Simulation summary

Formula	Space group	Theory	C44 [GPa]	Isotropic Poisson ratio (VRH)	Longitudinal wave velocity of the polycrystalline aggregate [km/s]	Aggregate shear-wave velocity VS [km/s]	Debye temperature from elastic constants [K]
rhombohedral Ca3GeN3	R-3	PET-OMAD-S (machine-learned potential)	103.0	0.176	7.388	4.633	605.8